r2SCAN gives tetragonal TiV2Ru5Ge2 (P4/nmm) a net magnetic moment μ of 0.0 μ_B/atom.
r2SCAN predicts that monoclinic Sr3NiCu2 (C2/m) has a net magnetic moment μ of 0.0 μ_B/atom.
r2SCAN predicts that ScNi (Pm-3m) has a net magnetic moment μ of 0.0 μ_B/atom.
r2SCAN gives tetragonal HoNi2Si2 (I4/mmm) (remark: 4f moments left out) a net magnetic moment μ of 0.0 μ_B/atom.
r2SCAN predicts that cubic RaPdAs (P213) has a net magnetic moment μ of 0.0 μ_B/atom.
HSE06+D3 predicts that BeGaAsI (P-3m1) has a net magnetic moment μ of 0.0 μ_B/atom.
PBE predicts that hcp scandium (P63/mmc) has a net magnetic moment μ of 0.0 μ_B/atom.
PBE gives hexagonal HgTaS2 (P-6m2) a net magnetic moment μ of 0.0 μ_B/atom.